Simulation summary

When a neutral La vacancy (5-fold site) in La3NPBi (P21/m) (24-atom cell, from the pure elements) is calculated with DFT (LDA) (remark: doubtful: it includes the strain energy of another functional's geometry), the formation energy is 5.05 eV.
When a neutral Te vacancy (site 3 of 4) in NbMo2Se2Te4 (P3m1, no. 156) (36-atom cell, from the pure elements) is calculated with mBEEF (remark: doubtful: it includes the strain energy of another functional's geometry), the formation energy is 2.47 eV.
We ran DFT-PBEsol on a neutral Se antisite on the Ga site in a sheet of Ni5GaSe2 (32-atom cell, from the pure elements) and found that its formation energy is 1.84 eV.
We ran PET-OMAD-S (machine-learned potential) on a neutral Cu vacancy (6-fold site) in Ag7Cu3 (R-3m, no. 166) (40-atom cell, Cu-rich) and found that its formation energy is 1.24 eV.
We ran PET-OMAD-S (machine-learned potential) on a neutral Te vacancy (site 7 of 8) in Ge2BiSb3Te8 (Cm, no. 8) (42-atom cell, from the pure elements) (remark: doubtful: it includes the strain energy of another functional's geometry) and found that its formation energy is 1.67 eV.
When a neutral Hg vacancy in SrHgO2 (R-3m, no. 166) (28-atom cell, from the pure elements) is calculated with DFT-r2SCAN (remark: doubtful: it includes the strain energy of another functional's geometry), the formation energy is 3.54 eV.
When a neutral Au antisite on the Ni site in Ni2AuAgSn4 (C2/m, no. 12) (32-atom cell, from the pure elements) is calculated with PET-OMat-S (machine-learned potential), the formation energy is 0.38 eV.
When a neutral Te antisite on the Re site in HfRe3S4Te4 (R3m, no. 160) (24-atom cell, from the pure elements) is calculated with MACE-MPA-0 (machine-learned potential), the formation energy is 2.70 eV.
When a neutral N antisite on the Ag site in AgCN4H4 (P-1, no. 2) (40-atom cell, from the pure elements) is calculated with SevenNet-0+D3(BJ) (machine-learned potential), the formation energy is 3.02 eV.
When a neutral Ga vacancy (4-fold site) in ScInGa2O6 (Cm, no. 8) (30-atom cell, from the pure elements) is calculated with GAM (remark: doubtful: it includes the strain energy of another functional's geometry), the formation energy is 8.69 eV.
We ran SevenNet-l3i5+D3(BJ) (machine-learned potential) on the neutral S self-interstitial in BaZnOS (Pca2_1, no. 29) (32-atom cell, from the pure elements) and found that its formation energy is 0.66 eV.
When a neutral S vacancy (next to 6 Sr) in Sr2YS3 (P-3m1) (24-atom cell, from the pure elements) is calculated with PET-OMAD-S (machine-learned potential), the formation energy is 4.73 eV.
When a neutral Al antisite on the Fe site in FeAlGe (I4mm, no. 107) (27-atom cell, from the pure elements) is calculated with MACE-MPA-0 (machine-learned potential), the formation energy is 2.20 eV.
When a neutral In vacancy (site 3 of 4) in In4Ga3AlAs8 (Pm, no. 6) (32-atom cell, from the pure elements) is calculated with r²SCAN+D3(BJ)-ATM (remark: doubtful), the formation energy is 3.84 eV.
When a neutral Se antisite on the W site (site 2 of 2) in W2CrS4Se2 (P3m1, no. 156) (36-atom cell, from the pure elements) is calculated with DFT-r2SCAN (remark: doubtful: it includes the strain energy of another functional's geometry), the formation energy is 6.96 eV.
When a neutral Pd vacancy (site 3 of 5) in PtPd12Sn3 (P4/mmm, no. 123) (32-atom cell, from the pure elements) is calculated with DFT-r2SCAN, the formation energy is 1.04 eV.